Calculated properties

Crystal  Space group  Method  Result
La2BiSb  P4/mmm  r²SCAN  mean density of states in a window of roughly ±0.2 eV centred on EF 0.072 states/eV per atom
AlNiCoMn  F-43m, #216  HISS  lowest zone-center optical phonon frequency (negative if imaginary) 223.3 cm-1